Simulation summary

At the HSE06 on r²SCAN geometries level, an In atom (bonded to 5 O and 1 H; to 6 O without the defect; 2.00 Å from the defect) at an O vacancy holding two H (charge +2; as one H on metal and a hydroxyl; the missing O was bonded to 2 In and 1 Ga; nearest metals Ga at 1.9 Å, In at 2.1 Å, In at 2.2 Å, Ga at 3.2 Å and Ga at 3.2 Å) in amorphous In-Ga-Zn oxide (In:Ga:Zn = 1:3:2) (remark: such values missed their lab check, which had only other elements; a learned potential made the glass; the sign means little, as η is near 1) shows a C_Q (e²qQ/h) of ¹¹⁵In of -186 MHz.

At the optB88-vdW//r²SCAN+rVV10 level, the reaction N-H* + Hf(NMe2)4 → N-Hf(NMe2)3* + HNMe2 (Hf(NMe2)4 = tetrakis(dimethylamido)hafnium) on amorphous Si2N2O substrate exposing 1.7 NH2, 3.4 OH and 3.4 NH sites per square nanometer (A = 1.18 nm² per cell) (remark: not checked against measurements; its edge-sharing tetrahedra may be unusually reactive; one patch of a glass that a learned potential made; the slab has a lower form) shows a reaction energy with the products still adsorbed, referenced to the separated reactants of -1.83 eV, a ΔE_rxn (separated reactants → separated products) of -1.34 eV and an energy required to desorb the gaseous product of 0.49 eV.

At the HSE06 ΔSCF level, a Hf atom (bonded to 6 O at 2.00 to 2.21 Å; 1.2 Å into the orthorhombic HfO2 from the interface) in a stack of (100)-oriented orthorhombic HfO2 on amorphous SiO2 (remark: atoms' shifts narrowly missed their lab check; one small model of the interface; the frozen core made Hf's shifts 21% too large in test molecules) shows a ΔBE(Hf 4f) vs. the o-HfO2 interior mean of -0.20 eV.

According to r²SCAN on HSE06 geometries, N_O in rutile SnO2 (charge +2, spin 1/2, about C1 symmetry, nucleus: N with 1 O at 1.40 Å and 2 Sn at 2.06 to 2.25 Å, part of the defect and with the most spin) (remark: this charge is never the stable one) has a ¹⁴N nuclear quadrupole coupling constant of -5.10 MHz and an integrated spin magnetization in the atom's Voronoi volume of 0.780 electrons.

According to PBE0-D3(BJ)/SMD//B3LYP-D4, the aqueous reaction with reactants HF and SiCl(OH)2(NHSiH3) and products SiH3(NH2) and SiFCl(OH)2 (undissociated species, c = 1 mol/L, pure H2O as implicit solvent only) (remark: checked against only a few measurements; the continuum hydrates HF too weakly) has a Gibbs free energy change for the reaction at 25 °C of -57.0 kJ mol⁻¹.

According to LAK on r²SCAN geometries, an O atom (bonded to 1 In, 1 Ga and 2 Zn; 2.93 Å from the defect) at an O vacancy holding one H (charge -1; as H on metal; the missing O was bonded to 2 In and 2 Zn; nearest metals Ga at 1.6 Å, In at 1.6 Å, Zn at 2.1 Å, Ga at 3.2 Å and Zn at 3.4 Å) in amorphous In-Ga-Zn oxide (In:Ga:Zn = 3:1:1) (remark: such values missed their lab check; a learned potential made the glass; it may ionize in a larger cell; metals trap two of the electrons, and in HSE06 such forms are almost never as stable as charge +1; the sign means little, as η is near 1) has a C_Q (e²qQ/h) of ¹⁷O of 2.42 MHz.

At the RPBE level, monoclinic HfO2 in P21/c (baddeleyite, a < b < c, β = 100°, uniaxial tensile stress along [010]) (remark: not checked against measurements) shows an ε_eng at peak tensile stress of 7.5 %.

According to hybrid DFT (HSE06), substitutional C at the Se site in a freestanding 2H-WSe2 monolayer under a tensile biaxial strain of 4% (remark: a lower bound, as the guest's own compounds aren't counted; not checked against measurements) has a zero-charge formation energy under tungsten-rich conditions, with carbon from graphite of 2.55 eV and a zero-charge formation energy under selenium-rich conditions, with carbon from graphite of 3.45 eV.

At the hybrid DFT (HSE06) level, the (O_i + Al_Zn) complex in monoclinic InGaZnO4 in P2/m (Ga and Zn ordered in rows, charge 0, spin 1/2, about C1 symmetry, nucleus: O with 1 Al at 1.79 Å, 1 Ga at 1.82 Å and 1 O at 2.05 Å, part of the defect and with the most spin) (remark: this charge is never the stable one) shows an atomic p spin population ρ_p (PAW sphere) of 0.453 electrons.

At the PBEsol ΔSCF on r²SCAN+rVV10 geometries level, a Hf atom (bonded to 3 N and 5 C) of intact adsorbed HfCp(NMe2)3 on bare Ru(0001) surface (θ = 0.99 nm⁻²) (remark: its lab check passed, but had no case like this; its calibration, in a metal, may not carry over; less sure for a transition metal in a compound) shows a Hf 4f7/2 BE (vs. E_F, one-point calibration to experiment) of 15.59 eV.

At the DFT (r2SCAN) level, cubic Al in Fm-3m ((100) biaxial tension, equal in-plane strains, zero out-of-plane normal stress) shows a through-thickness strain at 0.8% equibiaxial strain of -0.7 %, a through-thickness strain at 2% equibiaxial strain of -1.8 %, a through-thickness strain at 4% equibiaxial strain of -3.6 %, a through-thickness strain at 6% equibiaxial strain of -5.5 %, a through-thickness strain at 8% equibiaxial strain of -7.4 % and a through-thickness strain at 9% equibiaxial strain of -8.7 %.

At the ωB97M-V//ωB97X-D3(BJ) level, gaseous Al(CF3) (name: (trifluoromethyl)aluminium) shows a contribution of aluminum 3s atomic orbitals to the molecular orbital that loses an electron on vertical ionization of 39 %, a contribution of aluminum 3p atomic orbitals to the molecular orbital that loses an electron on vertical ionization of 23 %, a contribution of fluorine 2p atomic orbitals to the molecular orbital that loses an electron on vertical ionization of 12 %, a contribution of carbon 2p atomic orbitals to the molecular orbital that loses an electron on vertical ionization of 12 %, a contribution of carbon 2s atomic orbitals to the molecular orbital that loses an electron on vertical ionization of 8 % and a proportion of the orbital losing an electron on vertical ionization that is not described by the free atoms' occupied shells of 5 %.

According to DFT (r2SCAN), a Zn atom (neighbours O at 1.88, 1.88 and 1.97 Å; nearest metal Zn at 2.84 Å; 2.76 Å from the defect) at an O vacancy (charge +2; the missing O was bonded to 1 In and 3 Zn; nearest metals In at 2.1 Å, Zn at 2.3 Å, Zn at 2.5 Å, Zn at 2.8 Å and Ga at 3.4 Å) in amorphous indium gallium zinc oxide with an atomic ratio of In:Ga:Zn = 1:1:2 (remark: not checked against measurements; a learned potential made the glass; without the cell's charged background, about 0.2 eV higher per unit of positive charge; with the core hole its sign may differ) has an initial-state Zn 1s core-level binding energy shift relative to the Zn average in the defect-free film of 0.77 eV and a Zn 1s binding energy shift without final-state effects, relative to the same atom in the absence of the defect of 0.99 eV.

At the LAK on r²SCAN geometries level, an O atom (bonded to 3 In and 1 Zn at 2.02 to 2.23 Å) in amorphous ternary oxide containing indium and zinc in a mole ratio of 5 to 1 (pristine structure from quench run 1) (remark: such values missed their lab check; a learned potential made the glass) shows a C_Q (e²qQ/h) of ¹⁷O of -1.38 MHz.

According to HSE06-D3(BJ)//r²SCAN+rVV10 with a ωB97M-V cluster correction, the etch step (*O)3Si(CH3) + HF(g) + NH3(g) → (*O)2SiF(CH3) + *OH + NH3(g) (HF breaking the Si-O back bond, with NH3 as the proton's relay) on amorphous SiO2 with 4.1 Si-CH3 per nm² (at the Si that starts bonded to O at 1.62, O at 1.64, O at 1.67 and C at 1.85 Å, whose 1.62 Å bond breaks, 1.45 nm² cell) (remark: r2SCAN+rVV10 missed its lab check on barriers; may include the release of crowding strain; one patch of a glass that a learned potential made; one site of one small amorphous model) has a ΔE‡ relative to the adsorbed reactants of 0.63 eV, an E(TS) − E(separated reactants) of -0.39 eV and a backward barrier from the surface-bound products of 0.20 eV.

According to transition-state theory on optB88-vdW//r²SCAN+rVV10, the reaction Mo(PhEt)2 → C16H19Mo* + H* (by C-H scission; Mo(PhEt)2 = bis(ethylbenzene)molybdenum) at a full inhibitor layer of aniline (bound by aniline → C6H6N* + ½ H2; 2.6 per nm²) on pristine Mo(110) (1.54 nm² periodic slab, gas held at 10 Pa) (remark: not checked against measurements; a spectator ligand has slipped on or left its metal; an unconfirmed saddle; the inhibitors move aside, over an unknown barrier; with estimated vibrations) has an Arrhenius activation energy at 250 °C, relative to the adsorbed state of 2.16 eV and a log10 k_fwd (k_fwd in s⁻¹, adsorbed reactant) at 250 °C of -8.4.